Relaxed structures from a DFT study of gaseous TeCl(NiPr2); name: chloro(diisopropylamido)tellurium

They can include metastable forms and fragments. An ion may have rearranged or come apart. Learned potentials proposed many of the starting structures.

The neutral form of TeCl(NiPr2) (6 C, 1 Cl, 14 H, 1 N and 1 Te atoms, singlet), relaxed in ωB97X-D3(BJ):
23
pbc="F F F"
Te -2.633 0.005 -0.445
Cl -2.792 2.369 -0.578
C 0.287 0.994 -1.854
C 0.284 -0.267 -0.988
C 0.19 -1.535 -1.835
N -0.768 -0.256 0.048
C -0.353 -0.034 1.446
C 0.507 -1.192 1.958
C 0.321 1.325 1.65
H -0.635 1.057 -2.453
H 1.142 0.978 -2.548
H 0.35 1.902 -1.238
H 1.239 -0.3 -0.441
H 0.243 -2.432 -1.2
H 1.007 -1.575 -2.572
H -0.764 -1.557 -2.387
H -1.287 -0.034 2.028
H 0.718 -1.061 3.031
H -0.015 -2.151 1.821
H 1.476 -1.248 1.437
H 1.276 1.389 1.104
H 0.539 1.486 2.717
H -0.334 2.137 1.301

The cation of TeCl(NiPr2) (6 C, 1 Cl, 14 H, 1 N and 1 Te atoms, charge +1, doublet), relaxed in ωB97X-D3(BJ):
23
pbc="F F F"
Te -2.521 -0.262 -0.707
Cl -3.634 0.881 0.909
C 0.581 0.997 -1.905
C 0.376 -0.254 -1.046
C 0.074 -1.492 -1.889
N -0.699 -0.025 -0.051
C -0.358 0.218 1.371
C 0.217 -1.062 1.982
C 0.565 1.428 1.514
H -0.311 1.2 -2.521
H 1.434 0.841 -2.582
H 0.787 1.883 -1.289
H 1.285 -0.443 -0.457
H -0.091 -2.381 -1.263
H 0.917 -1.697 -2.565
H -0.803 -1.34 -2.548
H -1.305 0.448 1.876
H 0.382 -0.9 3.057
H -0.478 -1.907 1.866
H 1.185 -1.335 1.534
H 1.548 1.257 1.05
H 0.733 1.614 2.585
H 0.113 2.331 1.079

The anion of TeCl(NiPr2) (6 C, 1 Cl, 14 H, 1 N and 1 Te atoms, charge -1, doublet), relaxed in ωB97X-D3(BJ):
23
pbc="F F F"
Te 1.541 2.121 0.575
Cl 3.231 4.261 1.307
C -1.455 0.453 -1.72
C -1.126 0.887 -0.284
C -2.145 0.33 0.722
N 0.25 0.592 0.089
C 0.639 -0.816 0.127
C 1.75 -1.119 -0.886
C 1.047 -1.253 1.539
H -2.475 0.766 -2.003
H -0.742 0.911 -2.423
H -1.399 -0.642 -1.84
H -1.203 1.986 -0.25
H -1.917 0.704 1.732
H -2.129 -0.773 0.752
H -3.171 0.64 0.458
H -0.239 -1.423 -0.16
H 2.645 -0.524 -0.645
H 1.427 -0.848 -1.904
H 2.021 -2.189 -0.874
H 0.226 -1.072 2.251
H 1.308 -2.326 1.566
H 1.918 -0.667 1.873

The neutral form of Te(NiPr2) (6 C, 14 H, 1 N and 1 Te atoms, doublet), relaxed in ωB97X-D3(BJ):
22
pbc="F F F"
Te -0.898 2.689 -0.135
C 2.162 0.129 0.427
C 0.855 0.591 1.077
C 0.355 -0.387 2.144
N -0.18 0.871 0.071
C -0.652 -0.246 -0.761
C -0.339 -0.014 -2.24
C -2.136 -0.53 -0.528
H 2.047 -0.84 -0.085
H 2.945 0.008 1.192
H 2.508 0.87 -0.309
H 1.049 1.555 1.57
H 0.144 -1.383 1.722
H 1.116 -0.514 2.929
H -0.566 -0.007 2.612
H -0.086 -1.132 -0.433
H 0.737 0.162 -2.388
H -0.886 0.865 -2.613
H -0.638 -0.889 -2.839
H -2.335 -0.72 0.538
H -2.744 0.332 -0.843
H -2.457 -1.411 -1.107

The cation of Te(NiPr2) (6 C, 14 H, 1 N and 1 Te atoms, charge +1, singlet), relaxed in ωB97X-D3(BJ):
22
pbc="F F F"
Te -0.67 0.734 -2.268
C -1.481 1.075 1.324
C -1.145 -0.187 0.524
C -2.383 -0.874 -0.035
N -0.154 0.175 -0.527
C 1.271 0.07 -0.107
C 1.741 -1.368 -0.355
C 2.169 1.101 -0.771
H -0.578 1.566 1.716
H -2.027 1.791 0.69
H -2.122 0.808 2.176
H -0.607 -0.894 1.175
H -2.114 -1.732 -0.671
H -3.016 -0.181 -0.609
H -2.986 -1.25 0.804
H 1.249 0.259 0.979
H 1.775 -1.573 -1.437
H 1.082 -2.106 0.125
H 2.753 -1.496 0.054
H 3.16 1.064 -0.297
H 2.31 0.897 -1.843
H 1.772 2.121 -0.647

The anion of Te(NiPr2) (6 C, 14 H, 1 N and 1 Te atoms, charge -1, singlet), relaxed in ωB97X-D3(BJ):
22
pbc="F F F"
Te -0.722 1.072 -2.145
C -1.966 1.305 1.106
C -1.025 0.148 0.749
C -1.849 -1.095 0.362
N -0.029 0.595 -0.217
C 1.274 -0.051 -0.127
C 1.424 -1.398 -0.859
C 2.375 0.914 -0.582
H -1.383 2.174 1.448
H -2.532 1.613 0.213
H -2.678 1.01 1.898
H -0.462 -0.107 1.671
H -1.21 -1.977 0.214
H -2.38 -0.903 -0.584
H -2.589 -1.335 1.147
H 1.443 -0.245 0.953
H 1.179 -1.264 -1.925
H 0.744 -2.16 -0.451
H 2.457 -1.781 -0.773
H 3.377 0.476 -0.426
H 2.249 1.15 -1.65
H 2.303 1.859 -0.021
